Calculated properties

Calculations on HfTaC (011) in Pnma with r2SCAN meta-GGA yield a specific surface energy of 2.6 J m-2.
With r2SCAN+rVV10, we obtain for La5Ge2C2 (110) in Pbam a specific surface energy of 1.1 J m-2.
With r2SCAN meta-GGA, we obtain for Ti2Mo3Si3 (112) in I4/m a specific surface energy of 2.4 J m-2.
Calculations on TiPtZn2 (041) in Cmcm with r2SCAN meta-GGA yield a specific surface energy of 1.5 J m-2.
Calculations on Pd2Tl (101) in Pnma with r2SCAN meta-GGA yield a specific surface energy of 1.0 J m-2.
Calculations on the (114) surface of SrMg8Hg16Cd7S32 in I-42m with r2SCAN meta-GGA (remark: perhaps lowered by a distortion) yield a specific surface energy of 0.4 J m-2.
Calculations on Y24Al7IrO48 (-111) in P1 with r2SCAN meta-GGA yield a specific surface energy of 1.1 J m-2.
With r2SCAN+rVV10, we obtain for BaCu2Zn3 (11-21) in P6/mmm a specific surface energy of 0.9 J m-2.
With r2SCAN meta-GGA, we obtain for o-Ni4B3 (100) (NSP calculation) a specific surface energy of 2.5 J m-2.
With r2SCAN+rVV10, we obtain for YRhO3 (001) in Pnma a specific surface energy of 2.1 J m-2.
With r2SCAN+rVV10, we obtain for ZrFeP (101) in Pnma a specific surface energy of 2.3 J m-2.
Calculations on the (11-21) surface of HfRuGe in P-62m with r2SCAN meta-GGA yield a specific surface energy of 1.8 J m-2.
Calculations on a (103) slab of reidite (ZrSiO4) in I4_1/a with r2SCAN meta-GGA yield a specific surface energy of 1.4 J m-2.
With r2SCAN+rVV10, we obtain for Y3AlN (211) in Pm-3m a specific surface energy of 1.7 J m-2.
With r2SCAN meta-GGA, we obtain for the (130) surface of Na2MgTe2 in Ibam (remark: perhaps lowered by a distortion) a specific surface energy of 0.3 J m-2.
With r2SCAN meta-GGA, we obtain for Ag26HgF27 (100) in Fm-3m a specific surface energy of 0.4 J m-2.
With r2SCAN meta-GGA, we obtain for 6H-SrIrO3 (021) in C2/c (remark: perhaps lowered by a distortion) a specific surface energy of 1.1 J m-2.
With r2SCAN meta-GGA, we obtain for Hf2Mn3Ge (11-22) in P6_3/mmc a specific surface energy of 2.0 J m-2.
Calculations on chalcopyrite CdSnP2 (114) in I-42d with r2SCAN meta-GGA yield a specific surface energy of 0.8 J m-2.
Calculations on LiRh3Zn4 (100) in I4/mmm with r2SCAN meta-GGA yield a specific surface energy of 1.6 J m-2.
Calculations on HgZn3Se4 (120) in Pmn2_1 with r2SCAN+rVV10 yield a specific surface energy of 0.4 J m-2.
Calculations on Zr4Zn3 (21-31) in P6/mmm with r2SCAN meta-GGA yield a specific surface energy of 1.8 J m-2.
Calculations on YAl (221) in Pm-3m with r2SCAN meta-GGA (remark: perhaps lowered by a distortion) yield a specific surface energy of 1.3 J m-2.
Calculations on beta-Rb2CO3 (001) with r2SCAN meta-GGA yield a specific surface energy of 0.3 J m-2.